formula & space group & theory & remark & ΔE_mix vs. I4/mmm MgLa2 and I4/mmm MgCd2 [meV per atom] \\
\hline
MgLaCd & Cmcm, no. 63 & DFT (r2SCAN) & doubtful: the cell and its end members may not have kept one structure & -194.5 \\